First-principles data

rev-vdW-DF2 gives atomic S adsorbed on Ru(0001), with a quarter layer of O in hcp hollows (2×2) (coverage of 0.99 nm⁻²) a shortest bond from adsorbate S to surface Ru of 2.32 Å.